Simulation summary

transition-state theory on rev-vdW-DF2//r2SCAN+rVV10 (no better than guessing on published processes) run on model W native-oxide surface (amorphous WO₃, 4.1 OH sites/nm²) with respect to amorphous SiO₂ (4.1 OH sites/nm²), initial uptake of MoOF4 with no inhibitor, 10 Pa precursor partial pressure (remark: this method missed its lab check on sticking probabilities; first steps on ideal surfaces, not a film's selectivity; one patch of a glass that a learned potential made; the slab has a lower form; this approach missed its lab check on selectivity; uptake on oxidised W may be too high) finished: decimal log of the ratio of uptake rates on oxidized W and on SiO₂ at 250 °C = -0.6, decimal log of the ratio of uptake rates on oxidized W and on SiO₂ at 400 °C = -0.1, decimal log of the ratio of uptake rates on oxidized W and on SiO₂ at 550 °C = 0.2